{"compound": "tetragonal BaMg₂InSn", "space_group": "P4/nmm, No. 129", "method": "DFT (r2SCAN)", "absorption of a small sphere in water (400 to 700 nm) [μm²/μm³]": 12, "absorption of a small sphere in water (700 to 1350 nm) [μm²/μm³]": 8.3}
{"compound": "Sc3NiRh2Ga3", "space_group": "P-62m", "method": "DFT (r2SCAN)", "absorption of a small sphere in water (400 to 700 nm) [μm²/μm³]": 16, "absorption of a small sphere in water (700 to 1350 nm) [μm²/μm³]": 5.6}